Q: What does PBEsol ΔSCF on r2SCAN+rVV10 geometries give for a C atom (in a molecule with no bond to the surface; bonded to 3 H and N; one of 2 alike) of intact adsorbed HNMe2 on amorphous SiO2 bearing 4.1 OH groups per square nanometer (coverage 0.69 per nm²) (remark: its lab check passed, but had no case like this; one small patch, and a learned potential made the glass; the surface is metastable, as it has a lower form; at best metastable, as a reacted form is lower)?
A: The C 1s binding energy (referenced to the vacuum level of the adsorbate-free surface, calibrated to one measured line) is 291.39 eV.